## InAl2As3 [Imm2], at 1 GPa
HSE06 results
calculated minimum direct energy gap: 2.012 eV

## hexagonal Ti2ZnAl3 [P63/mmc]
HSE06 results
bulk modulus: 120 GPa

## SrAgZn [P4/nmm]
PBEsol results
V/N: 25 Å^3/atom

## tetragonal KFeI4 [P-4]
r2SCAN50 results
total magnetic moment per atom: 0.0 Bohr magnetons per atom

## orthorhombic CuAgGa4As2S4 [C222]
r²SCAN results
electron effective mass: 0.10 m_e

## ZnNi5V4O16 [C2/m]
PBEsol results
V/N: 10 Å^3/atom

## tetragonal CoPtCu [P4/nmm]
HSE06 results
average DOS within approximately ±0.2 eV of the Fermi level: 0.362 states/eV per atom
degree of spin polarisation around EF: -32.20 %
elastic stiffness constant C11: 308.2 GPa
elastic stiffness constant C12: 69.38 GPa
elastic stiffness constant C13: 140.8 GPa
elastic stiffness constant C33: 185.1 GPa

## Nb2MoAl [P42/mmc]
LDA results
average DOS within approximately ±0.2 eV of the Fermi level: 1.137 states/eV per atom

## HfTi2Ir9 [P-3m1]
TM results
average DOS within approximately ±0.4 eV of the Fermi level: 0.694 states/eV per atom
excess enthalpy over a mechanical mixture of Pm-3m TiIr3 and Pm-3m HfIr3: 9.399 meV atom⁻¹

## wolframite-type MgMoO4 [P2/c]
vdW-DF3-opt2 results
min. optical phonon freq. at Γ (imag. as negative): 110.3 cm-1

## RbNaMg2As2 [P4mm]
PBEsol results
remark: without LO-TO splitting
highest Γ-point phonon frequency: 298 cm-1

## tetragonal Ga4NAs2Sb [I-42m]
MACE-MPA-0 (machine-learned potential) results
V/N: 21 Å^3/atom

## YRu2In2C [P4/mmm]
PBEsol+DMFT results
largest persistent d-electron local moment in the paramagnet: 0.074 Bohr magnetons
largest instantaneous d-shell magnetic moment: 1.493 Bohr magnetons
quasiparticle mass enhancement: 1.075

## orthorhombic NaIn2I3 [Immm], biaxially strained by -1.5% in the (010) plane
HSE06 results
calculated band gap Eg: 2.1 eV

## Zr3Si3N8 [R-3m]
PBE0 results
V/N: 11 Å^3/atom

## tetragonal InAsO4 [I-4]
mBJ results
remark: doubtful
reciprocal of the direction-averaged inverse hole effective mass: 6.914 m_e

## K2S2O5 [P21/m]
rSCAN results
calculated minimum direct energy gap: 3.954 eV

## tetragonal Co5Al4Ge [P4/mmm]
PBEsol+DMFT results
largest persistent d-electron local moment in the paramagnet: 0.288 Bohr magnetons
largest instantaneous d-shell magnetic moment: 1.343 Bohr magnetons
quasiparticle mass enhancement: 1.485

## tetragonal CsRbPdCuCl6 [I-4m2]
SevenNet-l3i5 (machine-learned potential) results
ΔHf: -1.2 eV per atom

## tetragonal ordered MgS0.8Te0.2 [I-4m2]
SCAN+rVV10 results
reciprocal of the direction-averaged inverse hole effective mass: 0.621 m_e

## SnSi7 [R3]
optPBE-vdW results
calculated band gap Eg: 0.0 eV

## 3R-MoSSe, at a pressure of 6 GPa
r2SCAN+D3(BJ) results
length of lattice vector a: 3.190 angstrom
lattice constant c: 17.82 angstrom
theoretical density: 6.567 g/cm³
mean nearest-neighbor separation: 2.425 angstrom
minimum distance from Se to its nearest neighbors: 2.501 angstrom
first-shell Se bond distance (max.): 2.501 angstrom

## rhombohedral CsKNb2O6 [R3m]
r2SCAN+D3(BJ)-ATM results
ΔHf: -2.7 eV per atom

## orthorhombic TiNb2Co [Imm2]
MACE-MPA-0 (machine-learned potential) results
modulus of rigidity (Hill average): 32.68 GPa
Young's modulus (Voigt–Reuss–Hill average): 92.49 GPa
ν_VRH: 0.415
longitudinal wave velocity of the polycrystalline aggregate: 5.403 km/s
transverse sound velocity vt of the polycrystalline aggregate: 2.059 km/s
θD from the mean sound velocity: 277.4 K